DFT results

* BaF2 [Fm-3m], fluorite-type structure, in shear on (001) along [100], other stresses relaxed: RPBE true shear stress at a shear strain of 21% 3.81 GPa, true shear stress at a shear strain of 24.5% 4.29 GPa, true shear stress at a shear strain of 28% 4.66 GPa
* Ni2Al3 [P-3m1], Mg on Al's site, the lowest of the inequivalent sites, rich limits set by the pure elements or spontaneous vacancies, ignoring other compounds: optB86b-vdW on r2SCAN geometries (remark: not checked against measurements) defect formation energy of dissolved Mg, Ni-rich chemical potentials, bulk Mg reference -0.02 eV, defect formation energy of dissolved Mg, Al-rich chemical potentials, bulk Mg reference 1.01 eV
* rock-salt SrO with 1 Be for Sr in 16 formula units, stress-free, space group R3m, pseudocubic axes a ≤ b ≤ c, single domain at 0 K and fixed strain: DFT-PBEsol (remark: the same calculation in r2SCAN+rVV10 missed its lab check) smallest principal value of the zero-frequency dielectric tensor 17.0, principal static dielectric constant ε2 (ε1 ≤ ε2 ≤ ε3) 17.9, maximum principal static relative permittivity 17.9
* reaction ZrCp2Cl2* → Zr(cyclo[CCHCHCHCH])CpCl2* + H* on Si-terminated ZrSi2(021) (axes c < a < b): r2SCAN+rVV10//rev-vdW-DF2 (remark: this method puts whole depositions too far uphill) ΔE_rxn (species adsorbed separately) -1.09 eV
* orthorhombic Hf₀.₅Zr₀.₅O₂(100) slab supported on non-crystalline Al₂O₃, O atom (bonded to 1 Al at 1.76 Å, 1 Hf at 2.09 Å and 1 Zr at 2.12 Å; 5.1 Å from the defect's centre; 0.1 Å into the orthorhombic Hf0.5Zr0.5O2 from the interface) at interstitial O (charge 0; 4.1 Å into the amorphous Al2O3 from the interface) in a stack: PBEsol ΔSCF on HSE06 geometries (remark: atoms' shifts narrowly missed their lab check; one small model of the interface; the alloy is an ordered stand-in; a lower structure may be missing) XPS binding-energy shift of O 1s from the same atom's defect-free value 0.02 eV, ΔEB^initial(O 1s) vs. the same atom without the defect 0.00 eV, contribution of final-state screening to the oxygen 1s XPS shift compared with the same atom without the defect 0.02 eV
* Mg_5/α-cristobalite SiO₂(101) with 4.9 single Si–OH groups per nm², unreacted adsorbed state: r2SCAN+rVV10 (remark: this method missed its lab check; may include a change of the surface itself) energy of the heaped or upright form relative to the flat-lying form -0.84 eV
* an extra Ag atom in amorphous SiBCN with 8% H, charge -1, Fermi level at mid-gap, mean over cells' lowest sites: DFT-r2SCAN (remark: not checked against measurements; the glass is a bond-switching model; the guest binds to a flaw of the glass in some cells) solution energy relative to bulk Ag 0.73 eV, insertion energy relative to an isolated Ag atom -2.14 eV
* O diffusion along the Σ5 (310)[001] symmetric tilt grain boundary in fcc Ag: DFT-PBEsol (remark: the same calculation in r2SCAN missed its lab check) O_i migration barrier, [001] direction 0.36 eV, O_i migration barrier, [13̄0] direction 0.72 eV